boron nitride (No. 216), Si_B-C_B complex, charge 0, Cs symmetry
functional: PBEsol at r²SCAN's lattice
average distance between the defect C atom and 3 neighboring N atoms: 1.494 Å
average distance between the defect Si atom and 3 neighboring N atoms: 1.702 Å